| compound | symmetry | system | functional | density of states within about 0.2 eV of the Fermi energy [states/eV per atom] |
|---|---|---|---|---|
| Ca3 Cu2 Mg1 | P4/mmm, #123 | -1% biaxial strain in the (100) plane | PBEsol+D3(BJ) | 0.826 |